DFT results

Q: What does vdW-DF-cx give for As1 Au2 Ca2 P1 in P3m1 (under +5.4% shear between [0001] and [11-20])?
A: The energy relative to the unstrained structure is 5.650 meV per atom and the shear stress component is 1.580 GPa.

Q: What does r2SCAN give for Au1 Cs2 F6 Li1 in I4/mmm (under +4.5% shear between [110] and [001])?
A: The energy relative to the unstrained structure is 1.931 meV per atom and the shear stress component is 0.789 GPa.

Q: What does PET-OMAD-S (machine-learned potential) give for Si3 Sn1 in P3m1 (-0.75% biaxial strain parallel to (0001))?
A: The energy relative to the unstrained structure is 1.211 meV per atom and the avg. in-plane stress (+ = tension) is -1.137 GPa.

Task: estimate the PET-MAD-S 1.6 (machine-learned potential) result for Cu1 O1 in P4_2/mmc (+2.4% strain along [001], no Poisson relaxation).
Answer: energy relative to the unstrained structure 7.579 meV per atom and uniaxial stress (+ tensile, − compressive) 9.237 GPa

Task: estimate the HSE06 result for Cd1 Pb1 Sn2 Te4 in P2/m (uniaxial [001] strain of -2.4%).
Answer: energy relative to the unstrained structure 2.750 meV per atom and uniaxial stress (+ tensile, − compressive) -1.116 GPa

Task: estimate the GFN1-xTB (tight binding) result for B2 N1 P1 in R3m (ε_biax = +1.5% in the (0001) plane, all other strains zero).
Answer: energy relative to the unstrained structure 6.215 meV per atom and avg. in-plane stress (+ = tension) 7.268 GPa

Q: What does BEEF-vdW give for As4 Au2 Ba3 Zn2 in P-3m1 (+3% strain along [1-100], no Poisson relaxation)?
A: The energy relative to the unstrained structure is 6.052 meV per atom and the uniaxial stress (+ tensile, − compressive) is 2.361 GPa.

Q: What does r2SCAN give for K2NiF4-type Ca2SiO4 (uniaxial [110] strain of +1.6%)?
A: The energy relative to the unstrained structure is 2.498 meV per atom and the uniaxial stress (+ tensile, − compressive) is 4.647 GPa.